* KFe2PdI8 (P-1, triclinic): r²SCAN+U+rVV10 Fe–I nearest-neighbor distance 2.59 Å, Pd–I nearest-neighbor distance 2.69 Å, K–I nearest-neighbor distance 3.46 Å
* VFeCoNi (Pmmm, orthorhombic): r2SCAN magnitude of the Ni quadrupole coupling constant 7.37 MHz, highest-frequency Ni NQR line 3.70 MHz
* Nb6Mo5Mn (Immm, orthorhombic): r2SCAN G 78.6 GPa, elastic modulus 207 GPa, Poisson ratio (ν) 0.32, volumetric mass density 9.14 g/cm^3, bulk modulus of elasticity 192 GPa, universal anisotropy index A^U 0.52
* Na2Pb3PaSe6 (C2/m, monoclinic): r²SCAN+rVV10 splitting between the top valence band and the next same-spin band 1.11 eV, ΔE to VB top of opposite spin 1.02 eV
* La4RuBi2 (I4/mmm): r²SCAN+rVV10 bulk resistivity times mean free path along the axis where the product is largest 37.2 ×10⁻¹⁶ Ω m²
* Ba3RhIn (C2/m, monoclinic): r2SCAN nearest-neighbour spacing d(In–In) 2.85 Å, Ba–Rh nearest-neighbor distance 2.96 Å
* Y4Sb2PSe (P2/m, monoclinic): r²SCAN+rVV10 mean Y Bader volume 16.1 Å^3, mean Sb Bader volume 39.8 Å^3, mean P Bader volume 33.0 Å^3, mean Se Bader volume 32.8 Å^3
* Au2SbTe2 (P-3m1, trigonal): r²SCAN+rVV10 average net Bader charge per Au atom -0.43 e, average net Bader charge per Sb atom 0.63 e, average net Bader charge per Te atom 0.11 e